Calculated properties

When a TaSi2 contact to Si(110), with Ge segregation is calculated with DFT (r2SCAN), the interface energy is 1.58 J/m².
We ran DFT (r2SCAN) on an AgZn contact to 3C-SiC(110) and found that its interface energy is 2.05 J/m².